Calculated properties

Crystal & Symmetry & Case & Theory & Maximum atomic magnetic moment [μ_B] & Minimum local magnetic moment (negative if antiparallel to the largest) [μ_B] & net magnetic moment per 16-atom cell (sum of atomic moments) [μ_B] \\
\hline
Nb3Al & Pm-3n & freestanding 0.83-nm-diameter nanowire oriented along the [100] direction, wire stoichiometry Al4Nb12, 16 atoms in the 1D unit cell & RPBE on rescaled r2SCAN geometries & 0.33 & -0.24 & 0.08 \\